Computed values

InAl2B2As5 (space group R3m), (11-20) surface, 3.8 Å film | DFT-r2SCAN | specific surface energy 0.4 J m⁻²
TaIr(100) (space group No. 51), 6.9-Å-thick slab | r2SCAN+SOC | specific surface energy 2.6 J m⁻²
NbPt3 (space group Pmmn), (100) surface, 9.1 Å film | DFT-PBEsol | specific surface energy 2.1 J m⁻²
CsVI3(10-10) (space group No. 194), 20.7-Å-thick slab | DFT-HSE06 (remark: not the ground state) | specific surface energy 0.1 J m⁻²
ScHfIrCu(110) (space group No. 216), 4.5-Å-thick slab | DFT-r2SCAN | specific surface energy 1.5 J m⁻²
Mg3ZrCu4 (space group R-3m), (10-10) surface, 5.1 Å film | DFT-r2SCAN (remark: doubtful: the cells may differ in a second way, such as a distortion that only some of them made, so their differences needn't come from the stated change) | specific surface energy 1.3 J m⁻²
BaSrIrGa(11-20) (space group No. 160), 8.7-Å-thick slab | MS1 (remark: doubtful: it includes the strain energy of another functional's geometry) | specific surface energy 0.6 J m⁻²
YbZn2As2(11-20) (space group No. 164), 4.1-Å-thick slab | HISS (remark: doubtful: it includes the strain energy of another functional's geometry) | specific surface energy 0.7 J m⁻²
Zr4NS(110) (space group No. 109), 8.4-Å-thick slab | HISS (remark: doubtful: it includes the strain energy of another functional's geometry) | specific surface energy 2.0 J m⁻²
ordered Sr3In0.5Al0.5(100) (space group No. 139), 11.4-Å-thick slab | DFT-HSE06 (remark: doubtful: it includes the strain energy of another functional's geometry) | specific surface energy 0.4 J m⁻²
KPtF6 (potassium hexafluoroplatinate(V)) (space group No. 148), (11-20) surface plane, 3.7-Å-thick slab | DFT (LDA) (remark: doubtful: it includes the strain energy of another functional's geometry) | specific surface energy 0.3 J m⁻²
Co2NiCu(11-20) (space group No. 160), 4.9-Å-thick slab | DFT-r2SCAN (remark: doubtful: it includes the strain energy of another functional's geometry) | specific surface energy 2.4 J m⁻²